fluorinated monoclinic ZrO2(-111), with 18.0 F per nm², top Zr atom (originally bonded to 6 F; already out on the surface, 6.4 Å from its lattice site) carrying 1 NH3, in a rebuilt form of the surface, 1.33 nm² cell; r²SCAN+rVV10 (remark: includes a rearrangement of the surface; the surface has many rebuilt forms, and lower ones may exist; the surface is metastable, as it has a lower form); Bader atomic charge of Zr 2.79 e; total ligand charge by Bader partitioning 0.15 e; Δz of the Zr atom (positive outward) -1.43 angstrom; shortest bond length between the Zr atom and the surface 2.06 angstrom; number of surface atoms still bonded to the Zr atom 5